{"compound": "Ge2BiSbSe5", "space_group": "Cm, No. 8", "method": "DFT-HSE06", "remark": "doubtful: it includes the strain energy of another functional's geometry", "energy of mixing from Ge2Sb2Se5 and Ge2Bi2Se5 in the Cm structure [meV/atom]": 3.099}